Computed values

crystal, system, method, remark, quadrupole coupling C_Q of ¹¹⁵In [MHz], field-gradient asymmetry η
InGaZnO4 in the amorphous state, "In atom (bonded to 5 O and 1 H; to 6 O without the defect; 2.11 Å from the defect) at an O vacancy holding one H (charge +1; as H on metal; the missing O was bonded to 3 In and 1 Ga; nearest metals Ga at 1.9 Å, In at 2.2 Å, In at 2.4 Å, In at 2.6 Å and Ga at 3.6 Å)", r2SCAN, "such values missed their lab check, which had only other elements; a learned potential made the glass", 182, 0.29